First-principles data

Within DFT (r2SCAN), La16Au24Al7At (space group #8) is found to have a net spin moment of 0.00 μB/atom.
Within r²SCAN+rVV10, against HSE06's band edges, Mg-site Na (Na_Mg) in Cs2Mg3Te4 (space group #72) is found to have an acceptor ionization energy of 0.82 eV, a depth of the defect's deepest level from the nearer band edge of 0.82 eV, a defect-related photoluminescence (PL) peak energy of 1.83 eV and a classical carrier capture barrier ΔEb of 1.12 eV.
Within r²SCAN+U, the NiFeTi2O6 (001) surface (space group #2) (on: cation) is found to have a CO adsorption energy at a metal or metalloid cation site of -0.59 eV, a H2O adsorption energy at a metal or metalloid cation site of -0.97 eV and a ΔΔE_ads(CO − H2O) at a metal/metalloid ion site of 0.38 eV.
Within hybrid DFT (HSE06), As4SeS2 (space group #62) is found to have a computed band gap Eg of 2.49 eV.
Mg2CoNi3 (space group #194) was studied in DFT (r2SCAN), where its net spin moment equals 0.43 μB/atom.
Within RPBE, the Mn10RhPd33I2 (001) surface (space group #38) is found to have an Ead of H using RPBE of 0.00 eV.
TlAcS2 (space group #166) was studied in r²SCAN+rVV10, where its mean atomic volume equals 30.9 Å³/atom.
Cd3Al7B12 (space group #156) was studied in DFT (r2SCAN), where its net spin moment equals 0.00 μB/atom.
Within DFT (r2SCAN), HfTi2N3 (space group #194) is found to have a bulk elastic modulus of 282 GPa.
NiHfS2 (space group #11) was studied in DFT (r2SCAN), where its computed band gap Eg equals 0.09 eV.
Within DFT (r2SCAN), Na2Mg5B4N8 (space group #21) is found to have a mean atomic volume of 15.0 Å³/atom.
Within r²SCAN+rVV10, Ba4N2I (space group R-3m) is found to have a bulk elastic modulus of 28 GPa.
BaLaHOF2 (space group #129) was studied in G0W0@r²SCAN, before the exciton, where its computed G₀W₀ quasiparticle gap (excitonic effects neglected) equals 4.56 eV.
Within DFT (r2SCAN), tetragonal Pt3Al (space group #127) is found to have an elastic shear modulus of 83 GPa and a Young's modulus of 224 GPa.
Within DFT (r2SCAN), CoPdPt2 (space group #123) is found to have a net spin moment of 0.00 μB/atom.
Within r²SCAN+rVV10, GdSb11As12Te36 (space group #8) (remark: the magnetic order is undecided) is found to have a largest site-resolved magnetic moment of 7.03 μ_B, a saturation magnetisation μ_0M_s of 0.04 T and an energy of the lowest non-ferromagnetic order relative to the ferromagnetic state of 0.0 meV per magnetic atom.